Within ωB97M-V/SMD//B3LYP-D4 with 12 explicit outer waters and a learned potential's vibrations, the aqueous conversion of [In(NH2OH)(OH)(H2O)4]²⁺ (octahedral, singlet, ligand bound by 1 O on N, protonated at amine N) to [In(NH2OH)(OH)(H2O)5]²⁺ (pentagonal bipyramidal, singlet, ligand bound by 1 O on N, protonated at amine N) (balanced by liquid water; ligand, in any protonation state: hydroxylamine) (remark: not checked against measurements; unsure by about 10 kJ/mol) is found to have a standard Gibbs energy change at 25 °C of 27.0 kJ/mol.
the aqueous conversion of [Co(CH2N5)(H2O)5]⁺ (octahedral, quartet, ligand bound by 1 ring N) to [Co(CH2N5)(H2O)4]⁺ (trigonal bipyramidal, quartet, ligand bound by 1 ring N) (balanced by liquid water; ligand, in any protonation state: 5-aminotetrazolate) was studied in ωB97M-V/SMD//B3LYP-D4 with no outer waters (remark: not checked against measurements), where its standard Gibbs energy change at 25 °C equals 21.4 kJ/mol.
Within r²SCAN-D4/SMD//B3LYP-D4 with no outer waters, the aqueous conversion of [ZrCl(OH)4(H2O)]⁻ (distorted octahedral, singlet) to [ZrCl(OH)4]⁻ (trigonal bipyramidal, singlet) (balanced by liquid water) (remark: not checked against measurements) is found to have a standard Gibbs energy change at 25 °C of 2.8 kJ/mol.
Within ωB97M-V/SMD//B3LYP-D4 with no outer waters, the aqueous conversion of [In(C2H4NO2)(H2O)4]²⁺ (octahedral, singlet, ligand bound by 1 O on N and 1 carbonyl O, protonated at amide N) to [In(C2H4NO2)(H2O)5]²⁺ (pentagonal bipyramidal, singlet, ligand bound by 1 O on N and 1 carbonyl O, protonated at amide N) (balanced by liquid water; ligand, in any protonation state: acetohydroxamate) (remark: not checked against measurements) is found to have a standard Gibbs energy change at 25 °C of 7.9 kJ/mol.
Within ωB97M-V/SMD//B3LYP-D4 with 12 explicit outer waters and a learned potential's vibrations, the aqueous conversion of [ScCl(H2O)7]²⁺ (square antiprismatic, singlet) to [ScCl(H2O)5]²⁺ (octahedral, singlet) (equation balanced using liquid H2O) (remark: not checked against measurements; unsure by about 10 kJ/mol) is found to have a standard Gibbs energy change at 25 °C of 1.0 kJ/mol.
Within LC-ωPBE-D3(BJ)/SMD//B3LYP-D4 with no outer waters, the aqueous conversion of [Mn(NH2OH)(OH)(H2O)4]⁺ (octahedral, sextet, ligand bound by 1 amine N, protonated at O on N) to [Mn(NH2O)(H2O)4]⁺ (trigonal bipyramidal, sextet, ligand bound by 1 O on N) (balanced by liquid water; ligand, in any protonation state: hydroxylamine) (remark: not checked against measurements) is found to have a standard Gibbs energy change at 25 °C of 23.4 kJ/mol.
Within PBE0-D3(BJ)/SMD//B3LYP-D4 with no outer waters, the aqueous conversion of [CeCl(OH)(H2O)6]⁺ (dodecahedral, doublet) to [CeCl(OH)(H2O)5]⁺ (pentagonal bipyramidal, doublet) (equation balanced using liquid H2O) (remark: not checked against measurements) is found to have a standard Gibbs energy change at 25 °C of 0.3 kJ/mol.
the aqueous conversion of [Hf(CO3)(OH)2(H2O)3] (pentagonal bipyramidal, singlet, ligand bound by 2 O) to [Hf(CO3)(OH)2(H2O)2] (trigonal prismatic, singlet, ligand bound by 2 O) (balanced by liquid water; ligand, in any protonation state: carbonate) was studied in r²SCAN-D4/SMD//B3LYP-D4 with no outer waters (remark: not checked against measurements), where its standard Gibbs energy change at 25 °C equals 12.1 kJ/mol.
Within LC-ωPBE-D3(BJ)/SMD//B3LYP-D4 with no outer waters, the aqueous conversion of [Ni(C4H13N3)(H2O)3]²⁺ (octahedral, triplet, ligand bound by 3 amine N) to [Ni(C4H13N3)(H2O)]²⁺ (square planar, singlet, ligand bound by 3 amine N) (balanced by liquid water; ligand, in any protonation state: diethylenetriamine) (remark: not checked against measurements) is found to have a standard Gibbs energy change at 25 °C of 21.8 kJ/mol.
the aqueous conversion of [Bi(C6H4O2)(H2O)3]⁺ (roughly square pyramidal, singlet, ligand bound by 2 phenolic O) to [Bi(C6H4O2)(H2O)4]⁺ (octahedral, singlet, ligand bound by 2 phenolic O) (balanced by liquid water; ligand, in any protonation state: catecholate) was studied in r²SCAN-D4/SMD//B3LYP-D4 with no outer waters (remark: not checked against measurements), where its standard Gibbs energy change at 25 °C equals 4.1 kJ/mol.
the aqueous conversion of [RuF4(H2O)2]⁻ (octahedral, doublet) to [RuF4]⁻ (square planar, quartet) (equation balanced using liquid H2O) was studied in LC-ωPBE-D3(BJ)/SMD//B3LYP-D4 with no outer waters (remark: not checked against measurements), where its standard Gibbs energy change at 25 °C equals 12.9 kJ/mol.
Within r²SCAN-D4/SMD//B3LYP-D4 with no outer waters, the aqueous conversion of [Mn(HO2)3(H2O)3]⁻ (distorted octahedral, sextet, ligand bound by 2 O and 1 OH, protonated at O ×2 and coordinated O) to [Mn(HO2)3(H2O)2]⁻ (trigonal bipyramidal, sextet, ligand bound by 3 O, protonated at O ×3) (balanced by liquid water; ligand, in any protonation state: peroxide) (remark: not checked against measurements) is found to have a standard Gibbs energy change at 25 °C of -3.0 kJ/mol.